## tetragonal NdGaSb2 [I-42d, tetragonal]
r2SCAN meta-GGA results
shear modulus G: 37 GPa
elastic modulus (E): 92 GPa

## MnFeO3 [Ibca]
r2SCAN+U results
shear modulus G: 81 GPa
elastic modulus (E): 212 GPa